the reaction CH3CH2C* → CH3CHC* + H* on Si-terminated NiSi2(111) was studied in rev-vdW-DF2 (remark: this method missed its lab check), where its transition-state energy relative to the adsorbed reactant equals 0.83 eV.
The Si vacancy at the C core of the basal 30° Shockley partial in SiC [#186] (4H polytype, Burgers vector 1/3⟨1-100⟩, line along ⟨11-20⟩, glide plane (0001), core structure: glide set, with its core atoms paired along the line, one defect per 12.3 Å of line) was studied in HSE06 on r²SCAN geometries (remark: not checked against measurements; a neighbour fills the vacancy at the core or in the bulk), where its most stable charge state at the dislocation core with the Fermi level at mid-gap equals 0.00 e, its stable q (bulk site, EF − EV = Eg/2) equals 1 e, its core-site defect level (+1/0) above bulk Ev equals 1.36 eV, its core-site defect level (0/-1) above bulk Ev equals 2.06 eV, its +2/+1 charge-state transition energy in the bulk crystal, away from the dislocation, referenced to the bulk valence band edge equals 1.31 eV and its +1/-1 charge-state transition energy in the bulk crystal, away from the dislocation, referenced to the bulk valence band edge equals 2.05 eV.
Within r2SCAN meta-GGA, B at the Σ5 (310)[001] symmetric tilt grain boundary in fcc Ir (substituting on the most open Ir site, one solute atom per 0.94 nm²) (remark: this method missed its lab check; the solute relaxes over 1 Å off that site) is found to have a solute segregation energy, referenced to an interstitial site in bulk Ir (negative values favour segregation) of -0.21 eV.
octafluorocyclobutane adsorbed on bare Cu(111) (coverage 1.14 per nm², intact) was studied in rev-vdW-DF2 (remark: the same calculation in r2SCAN+rVV10 missed its lab check), where its E_ads (negative for stable adsorption) equals -0.26 eV.
Within r²SCAN+rVV10//rev-vdW-DF2, the reaction Mo(CH2CHCH2)Cp(CO)2* → Mo(CH2CHCH2)(CO)2* + (Cp)* on Mo(110) precovered with 1.7 CH2CHCH2 per nm² (1.75 nm² cell) (remark: the same calculation in rev-vdW-DF2 missed its lab check on clean surfaces' barriers; an adsorbed state may be short-lived; a lower path may have been missed; only an estimate, as no saddle converged; DFT didn't follow the whole path) is found to have a transition-state energy relative to the adsorbed reactant of 3.09 eV.
The reaction Si3H8(g) + H* → SiH3* + Si2H6(g) (exchange with a surface group; the molecule's Si atom gives one of its own H atoms to the leaving group, and takes the surface's) at a surface Si atom on hydrogen-terminated Si(001)-2×1 surface, in-plane strain −3.0% (positive = tensile) (2.22 nm² cell) was studied in transition-state theory on rev-vdW-DF2//r²SCAN+rVV10 (remark: not checked against measurements; a higher saddle may lie on the way; a lower path may exist), where its base-10 logarithm of the per-site rate (s⁻¹, per free site) of barrier crossing from the gas at 1 Torr and 400 °C equals -9.1, its base-10 logarithm of the per-site rate (s⁻¹, per free site) of barrier crossing from the gas at 1 Torr and 600 °C equals -6.6, its base-10 logarithm of the per-site rate (s⁻¹, per free site) of barrier crossing from the gas at 1 Torr and 800 °C equals -5.0, its base-10 logarithm of the per-site rate (s⁻¹, per free site) of barrier crossing from the gas at 1 Torr and 1000 °C equals -3.9, its log10 of the rate coefficient in s⁻¹ for crossing the barrier out of the adsorbed state at 400 °C equals 0.1 and its log10 of the rate coefficient in s⁻¹ for crossing the barrier out of the adsorbed state at 600 °C equals 3.1.
Within r2SCAN meta-GGA, interstitial Y in amorphous SiO2 (charge +3, Fermi level at mid-gap, mean over cells' lowest sites) (remark: not checked against measurements; a learned potential made the glass) is found to have a dissolution energy relative to bulk Y of 0.71 eV and an insertion energy relative to an isolated Y atom of -3.40 eV.
Oxygen at the sulfur position in zincblende CdS (with the pure elements as reservoirs) was studied in r²SCAN with HSE06 band edges (remark: not checked against measurements), where its formation energy with the Fermi level at midgap equals -0.31 eV and its equilibrium charge state for a mid-gap Fermi level equals 0.00 e.
the gas-phase ion-pair formation e⁻ + BMe(NMe2)2 → B(NMe2)2⁺ + CH3⁻ + e⁻ was studied in PBE0-D3(BJ)//ωB97X-D3(BJ) (remark: not checked against measurements), where its thermochemical threshold at 0 K equals 9.22 eV.
Within B2GP-PLYP-D3(BJ)//ωB97X-D3(BJ), the reaction SiOCl2(g) + e⁻ → SiOCl⁻(g) + Cl(g) (remark: not checked against measurements) is found to have a thermochemical threshold at 0 K of 1.17 eV.
Within PBE0-D3(BJ)//ωB97X-D3(BJ), the gas-phase ligand exchange Ir(acac)(cod) + AlH3 → IrH(cod) + AlH2(acac) (acac: acetylacetonate, cod: 1,5-cyclooctadiene) (remark: not checked against measurements) is found to have a heat of reaction ΔH at 298 K of -66.4 kJ/mol.
Within ωB97M-V/C-PCM//B3LYP-D4, the cleavage of the germanium–hydrogen bond by aqueous F⁻ in germanium modeled as a Ge(GeH3)2(OH)–H cluster (3 further explicit waters, etchant at 1 mol/L, direct path with no adduct) (remark: this method missed its lab check; rough, as its top isn't a saddle; ωB97M-V's barriers for Ge and SiGe are far above those from measured etch rates) is found to have a ΔG‡(25 °C, largest rise from reactants or any earlier minimum) of 142.4 kJ/mol and a log₁₀(k_TST/s⁻¹) per bond (25 °C, [etchant] = 1 M) of -12.2.
The reaction H* + H* → H2(g) (recombinative desorption) at the two atoms of one dimer (Si-H and Si-H) on H-terminated Si0.5Ge0.5(001)-(2×1) (2.46 nm² cell) was studied in r²SCAN+rVV10 (remark: one random arrangement of the alloy), where its TS distance between the two H atoms that become bonded equals 0.96 Å, its TS bond length of the shorter of the two Si–H bonds that are cleaved equals 1.69 Å, its TS bond length of the longer of the two Si–H bonds that are cleaved equals 2.11 Å and its lower bound on the magnitude of the imaginary frequency at the transition state equals 832 cm-1.
Within rev-vdW-DF2, Sb_2 on single-layer WSe2 (unreacted with the surface) (remark: the same calculation in r2SCAN+rVV10 missed its lab check) is found to have an energy of the heaped or upright form less the flat-lying form of 0.07 eV.
Within r²SCAN+rVV10, a free-standing (110) film of 10 cation layers cut from zinc blende (F-43m) ZnO (indexed on a 4.5 × 4.5 × 4.5 Å cell, bare) (remark: not checked against measurements) is found to have a surface excess stress parallel to the cell edge of length 3.21 Å (positive values indicate tension) of -1.47 N/m, a surface stress perpendicular to the 3.21 Å cell edge (tensile positive) of -0.05 N/m and a magnitude of the surface stress fxy (x along the 3.21 Å cell edge) of 0.00 N/m.
Within rev-vdW-DF2, the reaction CuCl* + Al* → AlCl* + Cu* on Al-terminated θ-CuAl2(001) (remark: this method missed its lab check; the saddle is only one stage's, and another may be higher; DFT didn't follow the whole path) is found to have an activation energy Ea (reference: reactants adsorbed separately) of 0.57 eV.
HfO2 in the polar orthorhombic Pca2_1 structure with Zr replacing 25% of the cations, the dopants filling adjacent (001) cation planes of the polar phase in turn (stress-free, Hf24Zr8O64 cell, uniform polarization reversal with the polar and spacer layers swapping roles) was studied in DFT-LDA (remark: not checked against measurements), where its energy difference between the reversed and initial states at fixed dopant positions equals 0.0 meV per formula unit and its c-axis spontaneous polarization, half the polarization change on switching equals 56.7 μC/cm2.
Copper at the aluminum position in corundum (Al2O3) (charge +1, spin 1/2, about C1 symmetry, nucleus: O with 3 Al at 1.85 to 1.97 Å and 1 Cu at 1.94 Å, 1.94 Å from the atom with the most spin) was studied in r²SCAN on HSE06 geometries, where its CQ(¹⁷O) equals -5.04 MHz and its local spin population from Voronoi analysis equals 0.151 electrons.
An O atom (bonded to 1 In and 2 Ga at 1.91 to 2.16 Å) in indium gallium oxide (amorphous, 2 In per 1 Ga) (defect-free, quenched sample 2) was studied in r2SCAN meta-GGA (remark: such values missed their lab check; a learned potential made the glass), where its nuclear quadrupole coupling constant C_Q of ¹⁷O equals 3.92 MHz and its ηQ equals 0.58.
Within ωB97M-V//r²SCAN+rVV10, the reaction O-H* + HfCl4 → O-HfCl3* + HCl at a full inhibitor layer of (dimethylamino)trimethylsilane (bound by SiMe3(NMe2) + H* → SiC3H9* + C2H7N; 2.8 per nm²) on amorphous SiO2 with 4.1 OH per nm² (1.45 nm² cell) (remark: not checked against measurements; one patch of a glass that a learned potential made; the slab has a lower form) is found to have an ETS − E(separated reactants) of 0.53 eV, a transition-state energy relative to the adsorbed state of 1.15 eV, an increase in TS energy caused by the inhibitor, relative to the uninhibited surface, each at its best site of 1.25 eV, an adsorbed-product state energy with respect to the isolated reactants of -0.13 eV and an energy of the separated products relative to the separated reactants of 0.13 eV.
Within r²SCAN+rVV10, orthorhombic antipolar HfO2 (space group No. 61, Pbca) containing tin on 12.5% of its cation sites (stress-free, one quasi-random Hf28Sn4O64 cell) is found to have an ECN(Sn) of 6.8, a d_mean(Sn), bond length of 2.128 Å, an ECN(Hf) of 6.9, a d_mean(Hf), bond length of 2.134 Å, an ECN(O) of 3.5 and a d_mean(O), bond length of 2.131 Å.
Within r²SCAN+rVV10, a pseudomorphic Nb overlayer on bare WC(0001)-W (2 monolayers) is found to have an electron work function of 4.76 eV, a shortest distance between the first layer and substrate W atoms of 2.80 Å, a Bader atomic charge averaged over the first layer of 0.28 e, an absolute Hirshfeld spin moment per atom of the top layer of 0.00 μB and an Ed − EF of the surface layer of 0.87 eV.
Within DFT (PBEsol), wurtzite Al0.67Sc0.33N with Ca on 8.33% of the cation sites and O on 8.33% of the anion sites (stress-free, one quasi-random Al28Sc16Ca4N44O4 cell) is found to have a static dielectric constant in the c-plane, strain-clamped of 10.24 and an ε∥(0) for E ∥ c at fixed strain of 14.03.
Within r2SCAN meta-GGA, Li interstitial in hydrogenated amorphous silicon (a-Si:H, 10 at.% H) (charge +1, mean over cells' lowest sites) (remark: a learned potential made the glass) is found to have a net spin magnetization of 0 μB.